* tetragonal silver rhenium oxide (AgReO<sub>4</sub>) (space group I4<sub>1</sub>/a), point defect Pb<sub>Ag</sub>, doped with 12.5% lead: r²SCAN lattice parameter a 5.359 Å, unit-cell edge length c 11.72 Å, average nearest-neighbor distance at the 8-coordinate dopant site 2.583 Å, relative variation of the volume per atom 1.204 %
* Pd3Ni4 (space group R3m): r²SCAN lattice parameter a 2.649 Å, unit-cell edge length c 43.91 Å, crystallographic density D<sub>x</sub> 10.34 g/cm^3, mean nearest-neighbour distance 2.528 Å, shortest interatomic distance d<sub>min</sub> 2.431 Å
* monoclinic SnGe<sub>3</sub>O<sub>8</sub> (space group C2/m): HSE06 lattice parameter a 8.942 Å, lattice parameter b 5.904 Å, unit-cell edge length c 4.509 Å
* hexagonal yttrium niobium nitride (YNbN<sub>2</sub>) (space group P6<sub>3</sub>/mmc), point defect Zr<sub>Nb</sub>, 1-in-8 replacement: r²SCAN lattice parameter a 3.206 Å, unit-cell edge length c 11.05 Å, average nearest-neighbor distance at the 6-coordinate dopant site 2.293 Å, relative variation of the volume per atom 1.005 %
* Mg3Ni2In2 (space group R-3m): r²SCAN lattice parameter a 4.505 Å, unit-cell edge length c 21.02 Å, crystallographic density D<sub>x</sub> 5.664 g/cm^3, mean nearest-neighbour distance 2.659 Å, shortest interatomic distance d<sub>min</sub> 2.601 Å
* cubic Rh-Ni-Sn compound Rh<sub>2</sub>NiSn (space group Fm-3m), point defect Fe<sub>Ni</sub>, 1-in-8 replacement: r²SCAN lattice parameter a 6.153 Å, average nearest-neighbor distance at the 8-coordinate dopant site 2.637 Å, relative variation of the volume per atom 0.643 %
* rhombohedral Y<sub>17</sub>SbB<sub>36</sub> (space group R-3m): r²SCAN lattice parameter a 9.829 Å, unit-cell edge length c 23.41 Å
* rhombohedral Nb-Mn-Pt compound Nb<sub>2</sub>Mn<sub>3</sub>Pt (space group R-3m): PBEsol lattice parameter a 4.728 Å, unit-cell edge length c 12.62 Å
* Pb3O4 (space group Pbam), V substituting for Pb (site 1 of 2), 1 in 12: r²SCAN lattice parameter a 6.900 Å, lattice parameter b 9.839 Å, unit-cell edge length c 3.399 Å, average nearest-neighbor distance at the 6-coordinate dopant site 1.931 Å, relative variation of the volume per atom -3.319 %
* wurtzite ZnO (space group P6<sub>3</sub>mc), point defect Se<sub>Zn</sub>, 1-in-18 replacement: HSE06 lattice parameter a 3.263 Å, unit-cell edge length c 5.309 Å, average nearest-neighbor distance at the 4-coordinate dopant site 2.238 Å, relative variation of the volume per atom 2.521 %
* tetragonal Fe-Ir-Rh compound Fe<sub>2</sub>Ir<sub>9</sub>Rh (space group P4/mmm): r²SCAN (remark: doubtful: the cell may not be fully relaxed) lattice parameter a 3.782 Å, unit-cell edge length c 11.35 Å
* rhombohedral Cu-Al compound CuAl<sub>3</sub> (space group R-3m), point defect Sn<sub>Al</sub> (site 1 of 4), 1-in-24 replacement: r²SCAN lattice parameter a 2.813 Å, unit-cell edge length c 52.47 Å, average nearest-neighbor distance at the 12-coordinate dopant site 2.886 Å, relative variation of the volume per atom 2.214 %
* orthorhombic Ru-Rh-Co-Al compound Ru<sub>2</sub>Rh<sub>3</sub>CoAl<sub>6</sub> (space group Fmmm), point defect Ge<sub>Al</sub> (next to 4 Rh and 4 Ru), 1-in-12 replacement: r²SCAN lattice parameter a 5.917 Å, lattice parameter b 5.918 Å, unit-cell edge length c 17.71 Å, average nearest-neighbor distance at the 8-coordinate dopant site 2.561 Å, relative variation of the volume per atom 0.086 %
* tetragonal tantalum tungsten titanium carbide (Ta<sub>2</sub>W<sub>3</sub>TiC<sub>6</sub>) (space group P4mm), point defect Sn<sub>Ta</sub> (site 2 of 2), 1-in-8 replacement: r²SCAN lattice parameter a 3.112 Å, unit-cell edge length c 13.22 Å, average nearest-neighbor distance at the 6-coordinate dopant site 2.223 Å, relative variation of the volume per atom 0.931 %
* monoclinic BiSb<sub>5</sub>Se<sub>6</sub>Te<sub>3</sub> (space group Cm): r2SCAN+D3(BJ) lattice parameter a 19.87 Å, lattice parameter b 4.129 Å, unit-cell edge length c 13.73 Å, crystallographic density D<sub>x</sub> 6.353 g/cm^3, mean nearest-neighbour distance 2.866 Å, conventional unit-cell parameter β 129.0 degrees
* rhombohedral zirconium titanium nitride (Zr<sub>4</sub>TiN<sub>5</sub>) (space group R-3m): r²SCAN lattice parameter a 3.204 Å, unit-cell edge length c 39.08 Å
* Au6Cu5 (space group Immm): r²SCAN lattice parameter a 4.007 Å, lattice parameter b 7.010 Å, unit-cell edge length c 12.00 Å
* NbWS3Te (space group Pmm2), Fe substituting for W (6-fold site), 25% Fe: r2SCAN+rVV10 lattice parameter a 3.340 Å, lattice parameter b 12.92 Å, unit-cell edge length c 5.758 Å, average nearest-neighbor distance at the 6-coordinate dopant site 2.362 Å, relative variation of the volume per atom -0.595 %
* VTe3 (space group P21/m): rev-vdW-DF2 lattice parameter a 6.126 Å, lattice parameter b 3.554 Å, unit-cell edge length c 9.933 Å, crystallographic density D<sub>x</sub> 6.884 g/cm^3, mean nearest-neighbour distance 2.744 Å, conventional unit-cell parameter β 104.6 degrees
* orthorhombic Sc-Hf-Zr compound ScHfZr<sub>6</sub> (space group Amm2): r²SCAN lattice parameter a 5.115 Å, lattice parameter b 6.502 Å, unit-cell edge length c 11.24 Å
* trigonal Mg-Y-Ir-Al compound Mg<sub>3</sub>Y<sub>3</sub>Ir<sub>2</sub>Al (space group P31m): r²SCAN lattice parameter a 7.293 Å, unit-cell edge length c 4.180 Å
* NiAs-type AlP: r²SCAN lattice parameter a 3.597 Å, unit-cell edge length c 5.707 Å
* trigonal zirconium tungsten aluminum carbide (Zr<sub>3</sub>W<sub>3</sub>Al<sub>2</sub>C<sub>4</sub>) (space group P-3m1), point defect Hf<sub>Zr</sub> (6-fold site), 1-in-12 replacement: r²SCAN lattice parameter a 3.137 Å, unit-cell edge length c 19.31 Å, average nearest-neighbor distance at the 6-coordinate dopant site 2.293 Å, relative variation of the volume per atom -0.183 %
* Pd5Ag2Te (space group I4mm), Br substituting for Te, 1 in 4: r²SCAN lattice parameter a 6.631 Å, unit-cell edge length c 6.031 Å, average nearest-neighbor distance at the 9-coordinate dopant site 2.935 Å, relative variation of the volume per atom 0.060 %